{"formula": "LiCu3O2", "sg": "R-3m", "xc": "DFT (PBEsol)", "a [Å]": 5.912, "unit-cell parameter c [Å]": 7.351}